First-principles data

formula  space group  method  remark  net magnetization [μ_B/atom]
LiMnC  P4/nmm  DFT (r2SCAN)  -  0.00
GeV₂S₇  #1  r²SCAN+rVV10  the magnetic order is undecided  0.07
Ta₂S₅  #12  DFT (r2SCAN)  -  0.00
Li₃In₃Sn₅  #186  r²SCAN+rVV10  -  0.00
SrCuIn₅  #65  DFT (r2SCAN)  -  0.00
InRhVO₆  #59  DFT (r2SCAN)  -  0.00
Cu₄GeO₄  #71  DFT (r2SCAN)  -  0.00
CuHfF₂  #81  DFT (r2SCAN)  the magnetic order is undecided  0.02
ZrMoGa₃  #12  DFT (r2SCAN)  -  0.00
NaMnFeO3  P1  r²SCAN+U  -  0.00
TaO  #221  r²SCAN+rVV10  -  0.00
TiRu₃B₂  #156  DFT (r2SCAN)  -  0.00